DFT results

* PdSbAs in Pmn21, #31: r2SCAN+rVV10 shear modulus 40 GPa, Young's modulus (Y) 107 GPa
* Mg3VO4 in P2/c: r2SCAN+U shear modulus 127 GPa, Young's modulus (Y) 306 GPa
* YFeCo3B in P6/mmm: r2SCAN meta-GGA shear modulus 47 GPa, Young's modulus (Y) 128 GPa
* Ge3Te4 in Fd-3m: r2SCAN meta-GGA shear modulus 12 GPa, Young's modulus (Y) 33 GPa
* Ba2Ge5Si3O18 in P-6, #174: r2SCAN meta-GGA shear modulus 61 GPa, Young's modulus (Y) 157 GPa
* TlWSbO6 in Ima2, #46: r2SCAN+rVV10 shear modulus 73 GPa, Young's modulus (Y) 179 GPa
* ZnAl4As4Se in R3m: r2SCAN+rVV10 shear modulus 41 GPa, Young's modulus (Y) 105 GPa
* PtTeI2 in P21/m, #11: r2SCAN+rVV10 shear modulus 15 GPa, Young's modulus (Y) 39 GPa
* Ni6Sn2Sb in I4mm, #107: r2SCAN+rVV10 shear modulus 51 GPa, Young's modulus (Y) 137 GPa
* Mg2NiO3 in C2/m, #12: r2SCAN+U shear modulus 126 GPa, Young's modulus (Y) 307 GPa
* Ga8SbAs7 in F-43m, #216: r2SCAN+rVV10 shear modulus 45 GPa, Young's modulus (Y) 112 GPa
* Y2ZrO5 in Pnma, #62: r2SCAN+rVV10 shear modulus 107 GPa, Young's modulus (Y) 272 GPa
* K5Bi2As2 in C2/m: r2SCAN+rVV10 shear modulus 10 GPa, Young's modulus (Y) 25 GPa
* BaTiOF4 in Pbcm, #57: r2SCAN meta-GGA shear modulus 28 GPa, Young's modulus (Y) 74 GPa
* Fe4CoGe in P4/mmm, #123: r2SCAN meta-GGA shear modulus 77 GPa, Young's modulus (Y) 200 GPa
* Zr2CoCuSn2 in P3m1, #156: r2SCAN meta-GGA shear modulus 69 GPa, Young's modulus (Y) 173 GPa
* Cs2CdSnO4 in I-4, #82: r2SCAN meta-GGA shear modulus 15 GPa, Young's modulus (Y) 41 GPa
* Sr3UO6 in P21/c: r2SCAN meta-GGA shear modulus 45 GPa, Young's modulus (Y) 118 GPa
* lanthanum stannate (La2Sn2O7) in P-1, #2: r2SCAN meta-GGA shear modulus 34 GPa, Young's modulus (Y) 88 GPa
* Hf3ZrN4 in Pm-3m, #221: r2SCAN meta-GGA shear modulus 165 GPa, Young's modulus (Y) 413 GPa
* ZnAlSbTe in R3m: r2SCAN+rVV10 shear modulus 29 GPa, Young's modulus (Y) 73 GPa
* In3Te2Se2 in R-3m, #166: r2SCAN+rVV10 shear modulus 16 GPa, Young's modulus (Y) 43 GPa
* Zr3InH2 in Ama2: r2SCAN meta-GGA shear modulus 51 GPa, Young's modulus (Y) 131 GPa
* LiGeSbTe3 in P3m1, #156: r2SCAN meta-GGA shear modulus 17 GPa, Young's modulus (Y) 43 GPa